First-principles data

Q: What does DFT (PBEsol) give for the (0 2 1) face of Hf$_{6}$N$_{5}$ (space group C2/m, monoclinic)?
A: The workfunction is 3.4 eV.

Q: What does DFT (r2SCAN) give for the (001) face of ErFe2Al (space group Pmma)?
A: The workfunction is 3.6 eV.

Q: What does DFT (r2SCAN) give for the (1 0 1) face of ScNiSi (space group Pnma, orthorhombic) (nonmagnetic calculation)?
A: The workfunction is 3.3 eV.

Task: estimate the DFT (r2SCAN) result for the (01-12) face of La$_{2}$Sc$_{2}$O (space group P-3m1, trigonal).
Answer: workfunction 3.0 eV

Task: estimate the DFT (PBEsol) result for the (0 8 1) face of Li$_{6}$Sr$_{5}$ (space group Cmmm, orthorhombic).
Answer: workfunction 2.8 eV

Task: estimate the DFT (PBEsol) result for the (2 0 -1) face of WGeAs (space group C2/m, monoclinic).
Answer: workfunction 4.7 eV

Task: estimate the r2SCAN+rVV10 result for the (112) surface of SrZnBi2 (space group Cmcm).
Answer: workfunction 3.8 eV

Q: What does DFT (r2SCAN) give for the (100) surface of orthorhombic Fe3B (space group Pnma)?
A: The workfunction is 4.0 eV.

Q: What does DFT (r2SCAN) give for the (0 0 1) face of YMoC$_{2}$ (space group Pnma, orthorhombic)?
A: The workfunction is 4.4 eV.

Q: What does r2SCAN+rVV10 give for the (01-18) face of strontium subnitride (Sr$_{2}$N) (space group R-3m, rhombohedral)?
A: The workfunction is 2.7 eV.

Q: What does DFT (r2SCAN) give for the (21-31) surface of Ni2Ga (space group P63/mmc) (no spin)?
A: The workfunction is 4.7 eV.

Q: What does r2SCAN+rVV10 give for the (1 0 0) face of LaAg$_{2}$Sb$_{2}$ (space group P4/nmm, tetragonal)?
A: The workfunction is 4.3 eV.